When an O atom (bonded to 1 Si at 1.62 Å and 1 Sb at 1.98 Å with an angle of 135°; bonded to the added Sb; 1.7 Å into the amorphous SiO2 from the interface) at a Si dangling bond (backed by three O) with Sb in place of the Si (charge 0; 3.0 Å into the amorphous SiO2 from the interface) in a stack of SiO2/Si(001) is calculated with r2SCAN ΔSCF on HSE06 geometries (remark: atoms' shifts narrowly missed their lab check; one small model of the interface), the core-level O 1s binding-energy shift (relative to the mean line inside the amorphous SiO2 without the defect) is -1.52 eV. We ran PBEsol ΔSCF on r2SCAN+rVV10 geometries on a C atom (bonded to 3 H and C) of intact adsorbed acetic acid on hydroxylated monoclinic HfO2(001), with 7.6 bridging OH per nm² (coverage 0.95 per nm²) (remark: its lab check passed, but had no case like this; at best metastable, as a reacted form is lower) and found that its core-level C 1s binding energy (from the vacuum level of the adsorbate-free surface, calibrated to one measured line) is 291.08 eV. We ran r2SCAN+rVV10 on the added Al atom (originally bonded to 5 F) carrying 1 NH2 (the surface has 1 F fewer) on α-AlF3(01-12) with one added AlF3 unit (1.92 nm² cell) and found that its Bader charge of the Al atom is 2.61 e, its total Bader charge of the ligands is -0.77 e, its outward displacement of the Al atom is 0.04 Å, its length of the Al atom's shortest bond to the surface is 1.86 Å and its number of the Al atom's remaining bonds to the surface is 3. When B1-phase Al0.67Sc0.33N with Ca occupying 8.33% and Si occupying 8.33% of cation sites (σ = 0, single SQS configuration, Al24Sc16Si4Ca4N48) is calculated with r²SCAN (remark: not checked against measurements), the lattice constant a is 4.294 Å. When a 6-atom nickel cluster supported on monolayer PtSe2 in the 1T phase (lowest-lying isomer found, unreacted with the support) is calculated with rev-vdW-DF2 (remark: the same calculation in r2SCAN+rVV10 missed its lab check; a larger cell may hold a lower, longer shape; rests on an intact structure that is metastable against reacting with the surface; the program warned about an electronic state), the binding energy per atom against free atoms (positive if bound) is 3.36 eV. When SiH2I adsorbed on Si-terminated Mo3Si(110) precovered with 7.4 Br per nm² (supercell area of 1.35 nm²) is calculated with optB88-vdW//rev-vdW-DF2 (remark: the same calculation in rev-vdW-DF2 missed its lab check on clean surfaces; the layer rearranges into a higher form than its reference, and a lower one may exist; an adsorbed state may be short-lived), the change in adsorption energy from the clean surface (positive if weaker) is 1.65 eV. When the reaction O-VO(OiPr)2* → O-VO(OH)(OiPr)* + MeCH=CH2 (alkene elimination; following O-H* + VO(OiPr)3 → O-VO(OiPr)2* + iPrOH; the grafted V is bonded to one O of the surface) on hydroxylated α-cristobalite SiO2(101) with 4.9 single silanols per nm² (1.63 nm² supercell) is calculated with transition-state theory on HSE06-D3(BJ)//r2SCAN+rVV10 (remark: not checked against measurements), the log10 of the rate constant of crossing the barrier in s⁻¹ (100 °C) is -10.5, the log10 of the rate constant of crossing the barrier in s⁻¹ (200 °C) is -5.4, the log10 of the rate constant of crossing the barrier in s⁻¹ (300 °C) is -2.0 and the log10 of the rate constant of crossing the barrier in s⁻¹ (400 °C) is 0.3. We ran r²SCAN on an unsupported (100) film with a thickness of 2.9 nm, made of TaC (tantalum carbide) (space group Fm-3m, no. 225) (13-layer slab at 300 K, current in the [011] direction, from site projections within atomic spheres) and found that its share of the ballistic conductance (layer 1 from the top, Ta/C) is 7.4 %, its share of the ballistic conductance (layer 2 from the top, Ta/C) is 8.7 %, its share of the ballistic conductance (layer 3 from the top, Ta/C) is 7.5 %, its share of the ballistic conductance (layer 4 from the top, Ta/C) is 7.1 %, its share of the ballistic conductance (layer 5 from the top, Ta/C) is 7.9 % and its share of the ballistic conductance (layer 6 from the top, Ta/C) is 7.7 %.